First-principles data

Formula  Space group  Method  Result
Cr$_3$FeLi$_4$O$_8$  C2/m  r2SCAN+U  mean Li Bader volume 2.9 Å^3; mean Fe Bader volume 7.4 Å^3; mean Cr Bader volume 7.5 Å^3; mean O Bader volume 12.5 Å^3
Pt$_5$NiSe$_{12}$  C2/m  r2SCAN+rVV10  mean Ni Bader volume 10.6 Å^3; mean Pt Bader volume 17.6 Å^3; mean Se Bader volume 23.9 Å^3
Na4Ac3NpS8  R-3m  r2SCAN+rVV10  mean Na Bader volume 9.8 Å^3; mean Ac Bader volume 24.4 Å^3; mean Np Bader volume 21.7 Å^3; mean S Bader volume 35.5 Å^3
Au$_6$Ca$_2$Ge  Fm-3m  r2SCAN  mean Ca Bader volume 13.7 Å^3; mean Au Bader volume 24.8 Å^3; mean Ge Bader volume 13.3 Å^3
Al$_3$Ba$_3$As$_5$  R-3c  r2SCAN+rVV10  mean Ba Bader volume 29.2 Å^3; mean Al Bader volume 7.6 Å^3; mean As Bader volume 41.5 Å^3
Ti3Zn2In  P4/mmm  r2SCAN  mean Ti Bader volume 12.8 Å^3; mean Zn Bader volume 19.1 Å^3; mean In Bader volume 23.6 Å^3
Cs2RaBr4  I-42d  r2SCAN+rVV10  mean Cs Bader volume 37.2 Å^3; mean Ra Bader volume 33.1 Å^3; mean Br Bader volume 41.7 Å^3
Co$_3$La$_2$Si$_5$  Ibam  r2SCAN  mean La Bader volume 19.4 Å^3; mean Co Bader volume 14.3 Å^3; mean Si Bader volume 15.9 Å^3